Sr2HfTiO6 in Amm2, -0.75% biaxial strain in the (001) plane
functional: DFT-r2SCAN
unit-cell parameter a: 7.900 Å
unit-cell edge length b: 5.669 Å
lattice parameter c: 5.773 Å
density: 6.391 g/cm^3
mean nearest-neighbour (NN) spacing: 2.085 Å
shortest O–X distance (X in the first shell): 1.871 Å

Mn3Co3Ga2 in P-4m2
functional: DFT-PBE
D(E) averaged from about 0.2 eV below to about 0.2 eV above E_F: 1.125 states/eV per atom
electron spin polarization in an energy window around E_F: -24.52 %
maximum atom-resolved spin moment: 2.538 Bohr magnetons

Y2Al5BN8 in P3m1, under 9 GPa pressure
functional: PET-OMat-S (machine-learned potential)
mean atomic volume: 11 A^3/atom

CaAl2HfO6 in Imm2, under 4 GPa pressure
functional: DFT-PBE
longest center-to-vertex distance in the Ca coordination polyhedron: 2.382 Å
relative volume change: -2.254 %